[r2SCAN with a full core hole] amorphous In2O3, hydroxyl's O at interstitial H (charge +1) (remark: such values missed their lab check; a learned potential made the glass; some sites aren't minima in HSE06; some sites include a lasting rearrangement of the glass): center of gravity of the O K-edge absorption from 528 to 548 eV (mean of 29 sites, 1 eV broadening, energy scale calibrated to the measured ZnO peak) = 539.17 eV, center of gravity of the O K-edge absorption spectrum between 528 and 548 eV (broadened by 1 eV, calibrated against the measured peak of ZnO, lowest of 29 sites) = 538.42 eV, highest O K-edge XAS centroid among 29 sites (528–548 eV window, 1 eV broadening, aligned to the experimental peak of ZnO) = 539.83 eV, site-to-site variation (1σ) in the O K-edge XAS centroid energy across 29 sites = 0.27 eV, O K-edge XAS centroid (528–548 eV, 1 eV broadening, calibrated to the measured ZnO peak, averaged over the 6 O sites bonded to 2 In) = 539.10 eV, O K-edge XAS centroid (528–548 eV, 1 eV broadening, calibrated to the measured ZnO peak, averaged over the 22 O sites bonded to 3 In) = 539.19 eV
[LAK with a full core hole on r2SCAN geometries] amorphous In-Ga oxide (In:Ga = 3:1), hydroxyl's O at interstitial H (charge +1) (remark: such values missed their lab check; a learned potential made the glass; some sites aren't minima in HSE06; some sites include a lasting rearrangement of the glass): O K-edge XAS centroid (528–548 eV, 1 eV broadening, calibrated to the measured ZnO peak, averaged over the 17 O sites bonded to 3 In) = 539.19 eV, normalized first moment of the O K-edge XAS (528 to 548 eV, 1 eV broadening, aligned to the measured ZnO peak), averaged across the 3 sites with bonds to 1 In and 1 Ga = 539.26 eV, avg. O K-edge XAS ΔE_onset (33 sites, ref. same atom without defect) = 2.03 eV, chemical shift of the O K absorption edge onset relative to the same atom with no defect (bottom of the range over 33 sites) = 1.33 eV, edge-onset shift ΔE in the O K-edge absorption spectrum versus the same atom in the defect-free host, highest of 33 sites = 2.52 eV, 1σ spread in the O K-edge onset shift across 33 sites = 0.28 eV
[LAK with a full core hole on r2SCAN geometries] amorphous indium gallium zinc oxide with an atomic ratio of In:Ga:Zn = 1:3:6, random O atom, without defects (remark: such values missed their lab check; a learned potential made the glass): E_centroid (O K-edge XAS, 528–548 eV, 1 eV broadening, calibrated to expt. ZnO peak, avg. of the 7 sites bonded to 1 In + 1 Ga + 2 Zn) = 538.53 eV, normalized first moment of the O K-edge XAS (528 to 548 eV, 1 eV broadening, aligned to the measured ZnO peak), averaged across the 3 sites with bonds to 1 In and 2 Zn = 538.21 eV, normalized first moment of the O K-edge XAS (528 to 548 eV, 1 eV broadening, aligned to the measured ZnO peak), averaged across the 6 sites with bonds to 1 In and 3 Zn = 538.58 eV, O K-edge XAS centroid (528–548 eV, 1 eV broadening, calibrated to the measured ZnO peak, averaged over the 3 O sites bonded to 4 Zn) = 538.54 eV